Calculated properties

* InGaZnO4 quenched into the amorphous state at 3 K ps⁻¹, O vacancy holding one H (charge 0; as H on metal; the missing O was bonded to 2 In and 1 Zn; nearest metals In at 1.9 Å, In at 2.1 Å, Zn at 2.1 Å, Ga at 3.3 Å and Zn at 3.4 Å): HSE06 on r2SCAN geometries (remark: not checked against measurements; a learned potential made the glass; it may ionize in a larger cell; this form is never the stable one in HSE06) standard deviation of the full EPR spectrum due to In, Ga and H hyperfine splittings 426.0 mT, standard deviation of the full EPR spectrum due to In, Ga and H hyperfine splittings excluding the largest-contributing nucleus 173.0 mT, spin-density participation ratio normalised to a cell of about 170 atoms 0.048
* amorphous indium gallium zinc oxide with an atomic ratio of In:Ga:Zn = 1:2:1, O atom (bonded to 2 In and 1 Ga; 3.02 Å from the defect) at interstitial H (charge -1; as H on metal; nearest metals Ga at 1.7 Å, In at 2.1 Å, Zn at 3.5 Å, Ga at 3.6 Å and Ga at 3.8 Å): r²SCAN (remark: not checked against measurements; a learned potential made the glass; usually not the lowest form at this charge; includes a lasting rearrangement of the glass; without the cell's charged background, about 0.2 eV higher per unit of positive charge; with the core hole its sign may differ) initial-state contribution to the O 1s binding energy shift from the average over O atoms in the defect-free film -0.40 eV, initial-state O 1s core-level binding energy shift relative to the same atom in the defect-free structure 0.21 eV
* bixbyite In2O3, vacancy–Ga defect pair (V_{In}–Ga_{In}), at In sites with 6 O neighbors (average 2.19 Å) and 6 O neighbors (average 2.19 Å), spin moment 3 μB in the +2 charge state and 2 μB in the +1 charge state: HSE (remark: the same atoms are lower as another defect) offset ΔQ of the potential energy curve minima for charge states +2 and +1 2.92 amu^½ Å, peak atomic displacement for the +2/+1 charge-state pair 0.17 Å
* low quartz (SiO2), vacancy–S defect pair (V_{Si}–S_{O}), charge +1, spin 1/2, about C1 symmetry, nucleus: O with 2 Si at 1.61 to 1.62 Å, 3.5 Å from the atom with the most spin: r2SCAN on HSE06 geometries (remark: this charge is never the stable one; in a test radical the isotropic part was over 25% off the all-electron value) ¹⁷O isotropic hyperfine coupling constant -8.27 MHz, anisotropic part b of the ¹⁷O hyperfine interaction (A∥ = a_iso + 2b) -1.08 MHz
* HBr on alpha-Al2O3(0001) bearing 5.1 singly coordinated OH and 5.1 bridging OH per nm², undissociated, 0.73 molecules/nm²: r2SCAN+rVV10 (remark: at best metastable, as a reacted form is lower in r2SCAN+rVV10) E_def,surf 0.03 eV, deformation energy of the adsorbate 0.00 eV, interaction energy of adsorbate and substrate frozen in their adsorbed geometries -0.32 eV, E_c^nl contribution to E_ads -0.13 eV, zero-point vibrational energy difference upon adsorption 0.05 eV, highest harmonic wavenumber of the adsorbate 2581 cm^-1
* interstitial H atom close to the interface of HfO2/SiO2 with Si0.5Ge0.5(001) pseudomorphically strained to Si, 1.3 Å from the upper (001) face of Si0.5Ge0.5, interface 1, into amorphous SiO2, bonded to 1 Si (charge +1) or 1 Si (charge -1): TASK (remark: one site in one model; one charge is only metastable; its rebonding leaves an atom further out short of a bond; not converged with the cell's size; the same calculation in HSE06 missed its lab check) E_t − E_v (+1/-1), Si0.5Ge0.5 -0.19 eV
* HfF4 surface with (-111) orientation, reaction Hf(C2H5)2* + F* + C2H6(g) → Hf(C2H5)3* + HF(g) at a top Hf atom (originally bonded to 6 F), surface unit cell of 1.78 nm²: RPBE//r2SCAN+rVV10 (remark: not checked against measurements) ligand uptake energy (negative = exothermic) 3.11 eV
* gaseous TeMePh, name: methyl(phenyl)tellurium: CCSD(T)//ωB97X-D3(BJ) (remark: not checked against measurements; the ion is at best metastable) adiabatic electron affinity (anion is a weakly bound complex of fragments) 0.05 eV, vertical detachment energy (VDE) of the anion as a loosely bound fragment complex 2.18 eV
* the reaction SiH3Cl* → SiH3* + Cl* on Si-terminated MnP-type RhSi(011) (axes b < a < c) precovered with 10.1 F per nm², 1.58 nm² cell: optB88-vdW//rev-vdW-DF2 (remark: the same calculation in rev-vdW-DF2 missed its lab check on clean surfaces' barriers; the layer has a lower arrangement that the search missed; the barrier may be too high, as the path starts above the reactants' lowest state; the surface itself rearranges; counts from the reactant's rearranged layer; the top may be too high, as its layer is in a higher form than the reactant's; may include a further rebuilding of the surface; a lower path, on which other bonds change too, may exist; DFT didn't follow the whole path; it binds differently on the clean surface; the clean surface's value is doubtful) transition-state energy relative to that on the clean surface, both referenced to the gas phase 3.31 eV
* one Ir atom on free-standing monolayer h-BN with a four-atom hole (one N and its three neighbours) whose 6 rim atoms each carry one H, at the transition state for passing through: r2SCAN+rVV10 sheet deformation energy 1.85 eV
* β-Ga2O3, vacancy–Ca defect pair (V_{Ga}–Ca_{Ga}), at Ga sites with 4 O neighbors (average 1.84 Å) and 4 O neighbors (average 1.84 Å), spin moment 3 μB in the +3 charge state and 4 μB in the +2 charge state: DD-r2SCAN (remark: it has rearranged away from the named sites; the same atoms are lower as another defect; the spin is unsure; one charge is never the lowest (negative U)) offset ΔQ of the potential energy curve minima for charge states +3 and +2 4.48 amu^½ Å, peak atomic displacement for the +3/+2 charge-state pair 0.70 Å
* bare C54-TiSi2(001), surface Ti atom (bonded to 8 Si, and to C of the adsorbate; 0.1 Å below the adsorbate-free surface's top heavy atom; one of 2 alike) beside reacted CF2 (split into CF (on Si and Ti) and F (on Ti)), coverage 0.64 per nm²: RPBE ΔSCF on r2SCAN+rVV10 geometries (remark: its lab check passed, but had no case like this; the thin slab distorts; the surface is metastable, as it has a lower form; other products may be lower) Ti 2p3/2 core-level shift with respect to the substrate line 0.40 eV
* wurtzite AlN co-doped with Hf on 2.08% of cation sites and C on 2.08% of anion sites, cell relaxed to zero stress, single Al47HfCN47 SQS, all units switched together via the layered hexagonal phase: GGA-PBEsol (remark: not checked against measurements) activation barrier for ferroelectric switching 183.7 meV per formula unit, relative energy of the reversed state (initial state = 0, dopants not redistributed) 3.4 meV per formula unit, P_sp (half the switching charge along c) 131.1 μC/cm²
* OH/H-terminated AlN(10-10) (one OH on each surface Al, one H on each surface N), band of the bend of OH bonded to Al and Mo (mixed with the bend of NH bonded to three Al; one mode per cell) at the reacting site after the step O-H* + MoO2Cl2 → O-MoO2Cl* + HCl, 0.9 nm² supercell: GGA-PBEsol (remark: not checked against measurements; the product may have lower forms; rough, from few k-points) per-cell infrared absorption intensity summed over x and y in the surface plane 340 km/mol
* theta-TaN(0001) terminated by Ta, ordered monolayer of the phosphonic acid C18H39O3P (R-PO(OH)2 → RPO3H* + ½ H2, R = octadecyl), packing density 3.84 molecules/nm², 2 per supercell: r2SCAN+rVV10 on rev-vdW-DF2 geometries (remark: this kind of calculation missed its lab check; such changes were mostly too negative; a head's P has sunk onto the metal, so it's no plain phosphonate; a packing that reacted further is lower, so the layer may not last; a proton has passed between the heads, so the equation gives their average form) Φ_coated − Φ_uncoated -2.26 eV
* manganese adatom on silver (110): transition-state theory on RPBE with r2SCAN+rVV10's prefactor (remark: the same calculation in r2SCAN+rVV10 missed its lab check on barriers; the prefactor is assumed, and may be tenfold off; only a scale, as the barrier is under 3 kT) rate constant k_ex(250 °C) per path for exchange with a surface atom 1.6e+11 s⁻¹, rate constant k_ex(400 °C) per path for exchange with a surface atom 2.8e+11 s⁻¹
* reactant complex of the gas-phase ligand exchange Rh(MeCp)(chd) + Al(CH3)3 → Rh(CH3)(chd) + Al(MeCp)(CH3)2, singlet; chd: 1,3-cyclohexadiene: r2SCAN-D4//ωB97X-D3(BJ) (remark: not checked against measurements) enthalpy relative to the separated reactants at 298 K -24.3 kJ/mol
* Rh (Fm-3m), cleavage through a sheet of S on Rh sites in the (111) plane, 4.0 S per nm² or 1 per 4 primitive cells of the plane, neutral cell, cut between atomic planes 2.19 Å apart: RPBE on rescaled r2SCAN geometries (remark: not checked against measurements; may be of another magnetic state) rigid ΔW_sep per S atom (doped minus pure crystal) -1.48 eV, rigid-block cohesive strength estimated at the separation of maximum traction in r2SCAN 22.8 GPa, relative change in cohesive strength vs. the pure crystal (estimated at the r2SCAN peak-stress separation) -23.6 %
* H-covered Si0.5Ge0.5(100) surface (2×1, 1 H on each dimer atom), etch step (*Si)SiH3 → *SiH + SiH2(g) (SiH2 leaving; once the site has reacted with 2 H2), reactive Si, pre-reaction bond lengths H 1.48, H 1.48, H 1.49, Si 2.35 Å, 1.48 Å and 2.35 Å bonds broken, 1.22 nm² supercell: r2SCAN+rVV10 (remark: its k-points omit Γ, so the gap may be too wide; may include the relief of strain in an etched pit; one random arrangement of the alloy) top of the slab's occupied states relative to vacuum at the end of the step, with any evolved gas removed -5.07 eV, E_LUMO − E_vac of the slab (after the step, any gaseous product desorbed) -3.24 eV
* gaseous TeMe(NCO), name: (isocyanato)(methyl)tellurium: binary-encounter-Bethe (BEB) theory on G0W0 levels//ωB97X-D3(BJ) (remark: this method missed its lab check) peak electron-impact TICS 12.9 Å²
* one Ta atom filling a monovacancy 0.7 Å beneath the Mo(111) surface: RPBE on rescaled rev-vdW-DF2 geometries (remark: the same calculation in rev-vdW-DF2 missed its lab check on pure metals) substitution energy of Ta for Mo relative to bulk Ta and bulk Mo -0.16 eV, seg. energy (ref. like site at depth 5.2 Å, negative favors this site) 0.20 eV
* near-interface trivalent germanium (two Ge back bonds, one O back bond), HfO2 on Ge(001), 0.4 Å into the Ge from interface 2, the lower (001) face of Ge against HfO2, total charge -1, reaction: Ge-H + H in a bond of the channel → bare Ge + H2: HSE (remark: one path at one site in one model; the bonds that change differ from those named; may include a change elsewhere in the stack; the products have a lower arrangement; not checked against measurements) activation energy for the reverse reaction, E_a,r 1.39 eV
* amorphous In-Ga oxide (In:Ga = 1:2), Ga atom (bonded to 5 O; to 4 O without the defect; 3.91 Å from the defect) at interstitial H (charge -1; as H on metal; nearest metals Ga at 1.7 Å, In at 1.9 Å, Ga at 3.0 Å, Ga at 3.3 Å and In at 3.3 Å): HSE06 on r2SCAN geometries (remark: such values missed their lab check; a learned potential made the glass; usually not the lowest form at this charge) C_Q(⁷¹Ga) -22.3 MHz
* bare rutile GeO2(110), ordered monolayer of the carboxylic acid C19H38O2 (R-COOH → RCOO* + H*, R = octadecyl, H* on a surface anion): BEEF-vdW on rev-vdW-DF2 geometries (remark: this kind of calculation missed its lab check; sensitive to the slab's thickness) grafting density σ with minimum energy per molecule (σ = 2.8, 3.74 or 4.2) 3.74 molecules/nm²